Within HSE, a complex of a carbon substitutional and an antimony substitutional in diamond cubic Si (charge 0, spin 1/2, about C3v symmetry, nucleus: Si with 3 Si at 2.34 Å and 1 Sb at 2.57 Å, 4.32 Å from the atom with the most spin, mean of 3 alike) (remark: the isotropic part lacks core polarization) is found to have a ²⁹Si isotropic hyperfine coupling constant of -9.76 MHz and an axial spin-dipolar term b of the ²⁹Si A-tensor (A∥ = a_iso + 2b) of -3.83 MHz.

Within DD-PBE0 on HSE06 geometries, a silver substitutional on silicon in alpha-quartz O2Si (charge 0, spin 1/2, about C2 symmetry, nucleus: Si with 4 O at 1.60 to 1.62 Å, 3.6 Å from the atom with the most spin, mean of 2 alike) (remark: HSE06, which gave the structure, may spread the hole too far; the isotropic part lacks core polarization) is found to have a ²⁹Si isotropic hyperfine coupling constant of -6.71 MHz and an axial spin-dipolar term b of the ²⁹Si A-tensor (A∥ = a_iso + 2b) of -0.45 MHz.

Within r²SCAN on HSE06 geometries, an iron substitutional on silicon in 4H-CSi (P63mc, hexagonal) (4H polytype, charge +1, spin 3/2, on the hexagonal site of Si, about C3v symmetry, nucleus: Si with 4 C at 1.87 to 1.89 Å, 3.13 Å from the atom with the most spin, mean of 3 alike) (remark: the ground state is unsure; the isotropic part lacks core polarization) is found to have a ²⁹Si isotropic hyperfine coupling constant of -12.2 MHz and an axial spin-dipolar term b of the ²⁹Si A-tensor (A∥ = a_iso + 2b) of -1.29 MHz.

O on N's site next to a vacancy of N in β-Si3N4 (P63/m) (charge -1, spin 1/2, on the N site with 3 Si at a mean 1.73 Å and the N site with 3 Si at a mean 1.74 Å, about Cs symmetry, nucleus: Si with 4 N at 1.72 to 1.75 Å, 3.14 Å from the atom with the most spin, mean of 2 alike) was studied in r²SCAN on HSE06 geometries (remark: the isotropic part lacks core polarization), where its ²⁹Si isotropic hyperfine coupling constant equals -13.3 MHz and its axial spin-dipolar term b of the ²⁹Si A-tensor (A∥ = a_iso + 2b) equals -0.99 MHz.